DFT results

crystal, symmetry, case, theory, result
IrGa2O6, No. 58, uniaxially strained by +2% along [100], MS0, D(E) averaged from about 0.4 eV below to about 0.4 eV above EF 0.466 states/eV per atom
Ag2Sb2MnSe6, No. 15, -, DFT (r2SCAN), mass per unit volume 6.226 g/cm³; average nearest-neighbor distance 2.675 Å; a-axis lattice constant 13.36 Å; b lattice parameter 11.79 Å; c 6.807 Å; conventional unit-cell parameter β 100.7 °
Ba2CaSeO6, Fm-3m, -, HSEsol, calculated energy band gap 4.6 eV
delta-AuSn, P63/mmc, -0.75% uniaxial strain along [0001], PBEsol+D3(BJ)+SOC, D(E) averaged from about 0.2 eV below to about 0.2 eV above EF 0.344 states/eV per atom; mean Fermi velocity ⟨vF⟩ 10.77 10⁵ m/s